Q: What does GFN1-xTB (tight binding) give for fluorite-type NiSi2 ([001] axis strained uniaxially by +3.6%) (remark: without LO-TO splitting)?
A: The maximum zone-center phonon frequency (no LO-TO splitting) is 210 1/cm.